Computed values

The reaction MoOCl4 → MoOCl3* + Cl* (with one of the surface's O pulled off it and onto the Mo in the product's settled form) on HfO2 (amorphous, 6.7 surface F per nm²) (surface cell area 1.19 nm²) was studied in rev-vdW-DF2//r2SCAN+rVV10 (remark: not checked against measurements; one patch of a glass that a learned potential made; the slab has a lower form), where its reaction energy to the adsorbed products relative to the separated reactants (annealed surface) equals -1.53 eV.